Simulation summary

Formula & System & Method & Remark & Result \\
\hline
α-quartz SiO2(10-10) with 7.6 vicinal OH/nm² & N atom (in C5H16NSi, which has no bond to the surface; bonded to H, 2 C and Si; donating an H bond to O) of reacted SiMe3(NMe2) (turned into C5H16NSi (with H from the slab, with no bond to the surface)), surface coverage 0.76 nm⁻² & HSE06 ΔSCF on r²SCAN+rVV10 geometries & not checked against measurements; other products may be lower & N 1s core-level shift relative to N bonded to 2 C and one Si in gas-phase SiMe3(NMe2) 2.60 eV \\
clean (-111)-oriented monoclinic HfO2 surface & N atom (bonded to 2 C and Zr, and to Hf of the surface; N-C 1.46 to 1.47 Å, N-Zr 2.30 Å, N-surface Hf 2.30 Å) of intact adsorbed ZrCp(NMe2)3, surface coverage 0.76 nm⁻² & HSE06 ΔSCF on r²SCAN+rVV10 geometries & not checked against measurements & N 1s CLS relative to gas-phase ZrCp(NMe2)3 reference (N bonded to 2 C and Zr, mean over 3 atoms) 0.16 eV \\